DFT results

At the PBE level, orthorhombic K2CuAs(010) surface (space group Cmcm) (thickness t = 19.1 Å) shows a surface energy γ of 0.6 J/m². At the PBE level, 2-MnP4(010) surface (space group P-1) (thickness t = 21.4 Å) (remark: doubtful: it includes the strain energy of another functional's geometry) shows a surface energy γ of 0.9 J/m². According to PET-OMat-S (machine-learned potential), hexagonal LiFeN(11-20) surface (space group P63mc) (thickness t = 7.3 Å) has a surface energy γ of 1.3 J/m². According to PBEsol, rhombohedral MgZnO2(10-10) surface (space group R-3m) (thickness t = 3.5 Å) has a surface energy γ of 1.6 J/m². At the SevenNet-l3i5+D3(BJ) (machine-learned potential) level, the (001) surface of wolframite-type ScTaO4 (space group P2/c) (7.7 Å film) shows a surface energy γ of 1.6 J/m². At the PBEsol level, orthorhombic VCoSi(100) surface (space group Pnma) (thickness t = 6.0 Å) (remark: doubtful: it includes the strain energy of another functional's geometry) shows a surface energy γ of 3.4 J/m². At the r2SCAN level, rhombohedral CdZnSeTe(11-20) surface (space group R3m) (thickness t = 4.3 Å) shows a surface energy γ of 0.3 J/m². At the PBE level, anti-CdI2-type Ta2C(10-10) surface (thickness t = 13.4 Å) (remark: doubtful: it includes the strain energy of another functional's geometry) shows a surface energy γ of 3.7 J/m². At the LDA (VWN) level, A7 Sb(0001) surface (thickness t = 11.1 Å) (remark: doubtful: it includes the strain energy of another functional's geometry) shows a surface energy γ of 0.4 J/m². At the PBEsol level, rhombohedral Li2TaNbO6(11-20) surface (space group R-3) (thickness t = 10.4 Å) (remark: doubtful: it includes the strain energy of another functional's geometry) shows a surface energy γ of 1.1 J/m². At the PBE level, trigonal InAlSb2(11-20) surface (space group P3m1) (thickness t = 4.5 Å) shows a surface energy γ of 0.3 J/m². According to PBE, rhombohedral In2PSb(11-20) surface (space group R3m) (thickness t = 6.6 Å) (remark: doubtful: it includes the strain energy of another functional's geometry) has a surface energy γ of 0.4 J/m². According to r2SCAN+rVV10, the (110) surface of AlN (space group F-43m) (9.3 Å film) has a surface energy γ of 2.7 J/m². At the SevenNet-l3i5 (machine-learned potential) level, monoclinic GaAl3As4(010) surface (space group Cm) (thickness t = 8.0 Å) shows a surface energy γ of 0.6 J/m². According to MEAM (force field), the (10-10) surface of CoCu (space group P63/mmc) (6.5 Å film) has a surface energy γ of 1.6 J/m². According to PBEsol, the (10-11) surface of Ag (space group R-3m) (12.3 Å film) has a surface energy γ of 1.0 J/m². When Ag (Fm-3m) is measured, the mean surface energy is 1.1 J/m² (solid-vapour, at the melting point). According to PET-MAD-S 1.6 (machine-learned potential), rhombohedral IrAuIn4(11-20) surface (space group R-3m) (thickness t = 9.2 Å) has a surface energy γ of 0.9 J/m². At the MACE-MPA-0 (machine-learned potential) level, rhombohedral BaTiNi2Sb2(11-20) surface (space group R3m) (thickness t = 4.3 Å) shows a surface energy γ of 0.9 J/m². According to r2SCAN, monoclinic IrCoGeSi(100) surface (space group P21) (thickness t = 4.6 Å) has a surface energy γ of 1.3 J/m². According to PET-OMAD-S+D3(BJ) (machine-learned potential), monoclinic Sc3InN4(010) surface (space group C2/m) (thickness t = 8.0 Å) has a surface energy γ of 3.2 J/m². At the PBEsol level, orthorhombic TiNbSi4(100) surface (space group Pmma) (thickness t = 5.4 Å) shows a surface energy γ of 1.8 J/m². At the PET-MAD-S 1.6 (machine-learned potential) level, trigonal WMoN2(11-20) surface (space group P3m1) (thickness t = 7.3 Å) shows a surface energy γ of 1.4 J/m². According to PBE+D3(BJ), the (110) surface of CsRbSnBr6 (space group F-43m) (11.8 Å film) (remark: doubtful: it includes the strain energy of another functional's geometry) has a surface energy γ of 0.2 J/m². According to PBE, PtCoO2 delafossite(11-20) surface (thickness t = 5.7 Å) has a surface energy γ of 1.5 J/m². According to WC, cubic GaP(110) surface (thickness t = 3.8 Å) has a surface energy γ of 0.7 J/m². As measured, the (110) surface of GaP (F-43m) has a surface energy of 1.9 J/m² (zinc-blende, (110) face). At the r2SCAN+rVV10 level, cubic AcH2(111) surface (space group Fm-3m) (thickness t = 6.7 Å) (remark: doubtful: it includes the strain energy of another functional's geometry) shows a surface energy γ of 0.8 J/m². At the RPBE level, trigonal ScInGaN3(11-20) surface (space group P3m1) (thickness t = 9.5 Å) (remark: doubtful: it includes the strain energy of another functional's geometry) shows a surface energy γ of 1.7 J/m². At the LDA level, MnP-type NiSi(001) surface (space group Pnma) (thickness t = 11.0 Å) (remark: doubtful: it includes the strain energy of another functional's geometry) shows a surface energy γ of 2.2 J/m². According to r2SCAN+SOC, the (100) surface of Ga3PBi2 (space group Imm2) (4.2 Å film) (remark: doubtful: it includes the strain energy of another functional's geometry) has a surface energy γ of 0.4 J/m². At the PET-OMAD-S (machine-learned potential) level, monoclinic GaAlN2(010) surface (space group Cm) (thickness t = 6.3 Å) shows a surface energy γ of 2.1 J/m². At the r2SCAN level, hexagonal MgS(10-10) surface (space group P63mc) (thickness t = 10.5 Å) (remark: doubtful: it includes the strain energy of another functional's geometry) shows a surface energy γ of 1.0 J/m². According to MACE-MPA-0 (machine-learned potential), the (11-20) surface of GaAlAsSb (space group P3m1) (8.4 Å film) has a surface energy γ of 0.4 J/m².